Calculated properties

Formula, Symmetry, experiment, Method, Result
sodium tetrachloroferrate(III), P2₁2₁2₁, -, r2SCAN+rVV10, volumetric mass density 2.45 g/cm³; E_compound − E_competing phases -9 meV per atom; E_coh per atom 3.38 eV per atom
Ca₃SiH₂, Cmcm, -, r2SCAN meta-GGA, volumetric mass density 2.05 g/cm³; E_compound − E_competing phases 25 meV per atom; E_coh per atom 3.18 eV per atom
BaMn₂N₂, P3̄m1, -, r2SCAN meta-GGA, volumetric mass density 6.20 g/cm³; E_compound − E_competing phases 111 meV per atom; E_coh per atom 4.18 eV per atom; total density of states (TDOS) at E_F 0.25 per eV per atom
Ta₃NiSe, P4/mmm, -, r2SCAN+rVV10, volumetric mass density 13.28 g/cm³; E_compound − E_competing phases 81 meV per atom; E_coh per atom 6.91 eV per atom; total density of states (TDOS) at E_F 0.53 per eV per atom
monoclinic Li₂MnO₃, -, density = 3.9 g/cm³ (monoclinic), r2SCAN+U+rVV10, volumetric mass density 3.97 g/cm³; E_compound − E_competing phases -85 meV per atom
Sr3Co2O5Cl2, Ccce, -, r2SCAN+U, volumetric mass density 4.76 g/cm³; E_compound − E_competing phases -6 meV per atom
ZrTi₂Cl₆, C2/m, -, r2SCAN+U+rVV10, volumetric mass density 3.22 g/cm³; E_compound − E_competing phases 136 meV per atom
Cs2Co2O5, R-3c, -, r2SCAN meta-GGA, volumetric mass density 3.87 g/cm³; E_coh per atom 4.13 eV per atom
Sc2Al, P63/mmc, -, r2SCAN meta-GGA, volumetric mass density 3.04 g/cm³; E_compound − E_competing phases -22 meV per atom; E_coh per atom 4.26 eV per atom; total density of states (TDOS) at E_F 0.90 per eV per atom
ordered ZnTe₀.₅S₀.₅, Pmc2₁, -, r2SCAN+rVV10, volumetric mass density 5.14 g/cm³; E_compound − E_competing phases 49 meV per atom; E_coh per atom 2.94 eV per atom
Ba₃Ag₂O₅, Immm, -, r2SCAN meta-GGA, volumetric mass density 6.67 g/cm³; E_compound − E_competing phases 7 meV per atom; E_coh per atom 4.47 eV per atom; total density of states (TDOS) at E_F 0.18 per eV per atom
HSI, P2₁, -, r2SCAN+rVV10, volumetric mass density 3.70 g/cm³; E_compound − E_competing phases 90 meV per atom; E_coh per atom 2.29 eV per atom
BaNiO3-type barium titanium trisulfide, -, -, r2SCAN+rVV10, volumetric mass density 4.10 g/cm³; E_compound − E_competing phases 11 meV per atom; E_coh per atom 5.24 eV per atom
MnNiSi, Pnma, -, DFT (PBE), volumetric mass density 6.55 g/cm³; E_compound − E_competing phases -24 meV per atom; E_coh per atom 4.88 eV per atom; total density of states (TDOS) at E_F 0.41 per eV per atom
Nd3Tm3AuBi2, P-62m, -, r2SCAN meta-GGA, volumetric mass density 9.71 g/cm³; E_compound − E_competing phases 19 meV per atom; total density of states (TDOS) at E_F 0.71 per eV per atom
Rb₄C₁₂(CN₂), P2/m, -, r2SCAN+rVV10, volumetric mass density 2.93 g/cm³; E_compound − E_competing phases 20 meV per atom; E_coh per atom 6.13 eV per atom; total density of states (TDOS) at E_F 0.25 per eV per atom
Hf₃Ni₂Si₃, Cmcm, "density = 9.97 g/cm³ (orthorhombic, X-ray density, X-ray diffraction)", r2SCAN meta-GGA, volumetric mass density 10.16 g/cm³; E_compound − E_competing phases -1 meV per atom; E_coh per atom 6.20 eV per atom; total density of states (TDOS) at E_F 0.40 per eV per atom
Zn₂MnWO₆, R3, -, r2SCAN+U, volumetric mass density 7.06 g/cm³; E_compound − E_competing phases 91 meV per atom
SrLaFeN2, P4/nmm, -, r2SCAN meta-GGA, volumetric mass density 5.67 g/cm³; E_compound − E_competing phases 46 meV per atom; E_coh per atom 4.93 eV per atom; total density of states (TDOS) at E_F 0.12 per eV per atom
FeO, I41/acd, FeO (Fm-3m): density = 5.99 g/cm³, r2SCAN+U, volumetric mass density 4.95 g/cm³; E_compound − E_competing phases 63 meV per atom
TiRuP, Pnma, -, r2SCAN meta-GGA, volumetric mass density 7.28 g/cm³; E_compound − E_competing phases -77 meV per atom; E_coh per atom 5.90 eV per atom; total density of states (TDOS) at E_F 0.72 per eV per atom
Cr₃F₇, P1̄, -, r2SCAN+U, volumetric mass density 3.06 g/cm³; E_compound − E_competing phases 59 meV per atom
Ti4B2O3, P-3m1, -, DFT (PBE), volumetric mass density 5.08 g/cm³; E_compound − E_competing phases 139 meV per atom; E_coh per atom 6.67 eV per atom; total density of states (TDOS) at E_F 0.43 per eV per atom
GdAu2, Pnma, -, r2SCAN meta-GGA, volumetric mass density 13.96 g/cm³; E_compound − E_competing phases 78 meV per atom; E_coh per atom 4.40 eV per atom; total density of states (TDOS) at E_F 0.55 per eV per atom